r2SCAN meta-GGA run on HfZrRh2 (#38) finished: electrons per atom (filled shells, Hf 5d) = 2.8, band centre from the Fermi level (filled shells, Hf 5d) = -2.67 eV, electrons per atom (filled shells, Zr 4d) = 2.9, band centre from the Fermi level (filled shells, Zr 4d) = -2.64 eV, electrons per atom (filled shells, Rh 4d) = 8.3, band centre from the Fermi level (filled shells, Rh 4d) = -3.00 eV
r2SCAN meta-GGA run on Li2MgUS4 (#10) finished: electrons per atom (filled shells, U 6d) = 2.4, electrons per atom (filled shells, U 5f) = 2.9, band centre from the valence band top (filled shells, U 5f) = -1.18 eV, electrons per atom (filled shells, S 3p) = 4.9, band centre from the valence band top (filled shells, S 3p) = -3.30 eV
r2SCAN meta-GGA run on Ta2VB4 (#71) finished: electrons per atom (filled shells, Ta 5d) = 4.0, band centre from the Fermi level (filled shells, Ta 5d) = -3.76 eV, electrons per atom (filled shells, V 3d) = 3.9, band centre from the Fermi level (filled shells, V 3d) = -2.96 eV, electrons per atom (filled shells, B 2p) = 2.6, band centre from the Fermi level (filled shells, B 2p) = -5.59 eV
r2SCAN+rVV10 run on Cs2Cu2HgCl6 (C2/m) finished: electrons per atom (filled shells, Cs 5p) = 6.0, band centre from the valence band top (filled shells, Cs 5p) = -7.92 eV, electrons per atom (filled shells, Cu 3d) = 9.8, band centre from the valence band top (filled shells, Cu 3d) = -1.10 eV, electrons per atom (filled shells, Hg 5d) = 10, band centre from the valence band top (filled shells, Hg 5d) = -6.69 eV
r2SCAN meta-GGA run on Sr2Cu9Al (#65) finished: electrons per atom (filled shells, Cu 3d) = 9.8, band centre from the Fermi level (filled shells, Cu 3d) = -3.09 eV, electrons per atom (filled shells, Al 3p) = 2.9, band centre from the Fermi level (filled shells, Al 3p) = -3.01 eV
r2SCAN meta-GGA run on RbNa2SbF6 (#146) finished: electrons per atom (filled shells, F 2p) = 5.7, band centre from the valence band top (filled shells, F 2p) = -3.04 eV
r2SCAN meta-GGA run on La2Zn2Al (Cmmm) finished: electrons per atom (filled shells, La 5d) = 2.6, band centre from the Fermi level (filled shells, La 5d) = -1.73 eV, electrons per atom (filled shells, La 4f) = 0.2, band centre from the Fermi level (filled shells, La 4f) = -1.01 eV, electrons per atom (filled shells, Zn 3d) = 9.9, band centre from the Fermi level (filled shells, Zn 3d) = -7.26 eV
r2SCAN meta-GGA run on ytterbium selenite fluoride (#14) finished: electrons per atom (filled shells, O 2p) = 4.9, band centre from the valence band top (filled shells, O 2p) = -2.77 eV, electrons per atom (filled shells, F 2p) = 5.6, band centre from the valence band top (filled shells, F 2p) = -3.55 eV
r2SCAN meta-GGA run on Sr2AcPaO6 (#14) finished: electrons per atom (filled shells, Ac 6d) = 1.2, band centre from the valence band top (filled shells, Ac 6d) = -2.05 eV, electrons per atom (filled shells, Ac 5f) = 0.5, band centre from the valence band top (filled shells, Ac 5f) = -1.43 eV, electrons per atom (filled shells, Pa 6d) = 1.7, band centre from the valence band top (filled shells, Pa 6d) = -2.54 eV
r2SCAN meta-GGA run on Pd12Au3Al (#123) finished: electrons per atom (filled shells, Pd 4d) = 9.3, band centre from the Fermi level (filled shells, Pd 4d) = -2.43 eV, electrons per atom (filled shells, Au 5d) = 9.7, band centre from the Fermi level (filled shells, Au 5d) = -4.03 eV, electrons per atom (filled shells, Al 3p) = 1.9, band centre from the Fermi level (filled shells, Al 3p) = -3.93 eV
r2SCAN+rVV10 run on Y6IrTe2 (#189) finished: electrons per atom (filled shells, Y 4d) = 2.2, band centre from the Fermi level (filled shells, Y 4d) = -1.85 eV, electrons per atom (filled shells, Ir 5d) = 8.0, band centre from the Fermi level (filled shells, Ir 5d) = -2.88 eV, electrons per atom (filled shells, Te 5s) = 1.6, band centre from the Fermi level (filled shells, Te 5s) = -12.57 eV
r2SCAN meta-GGA run on P2O5 (P41212) finished: electrons per atom (filled shells, P 3p) = 1.1, band centre from the valence band top (filled shells, P 3p) = -7.64 eV, electrons per atom (filled shells, O 2p) = 4.8, band centre from the valence band top (filled shells, O 2p) = -3.84 eV
r2SCAN meta-GGA run on NiPtAl2 (P4/mmm) finished: electrons per atom (filled shells, Ni 3d) = 9.0, band centre from the Fermi level (filled shells, Ni 3d) = -2.36 eV, electrons per atom (filled shells, Pt 5d) = 9.1, band centre from the Fermi level (filled shells, Pt 5d) = -4.52 eV, electrons per atom (filled shells, Al 3p) = 2.3, band centre from the Fermi level (filled shells, Al 3p) = -4.95 eV
r2SCAN meta-GGA run on Mg8PdPt2 (#71) finished: electrons per atom (filled shells, Pd 4d) = 9.7, band centre from the Fermi level (filled shells, Pd 4d) = -3.14 eV, electrons per atom (filled shells, Pt 5d) = 9.5, band centre from the Fermi level (filled shells, Pt 5d) = -3.41 eV
r2SCAN meta-GGA run on Na2Sr6Rh (#225) finished: electrons per atom (filled shells, Rh 4d) = 9.2, band centre from the Fermi level (filled shells, Rh 4d) = -1.95 eV
r2SCAN+rVV10 run on Ba2AuUS5 (#36) finished: electrons per atom (filled shells, Ba 5p) = 6.0, band centre from the Fermi level (filled shells, Ba 5p) = -12.54 eV, electrons per atom (filled shells, Au 5d) = 9.5, band centre from the Fermi level (filled shells, Au 5d) = -3.65 eV, electrons per atom (filled shells, U 6d) = 2.6, electrons per atom (filled shells, U 5f) = 2.8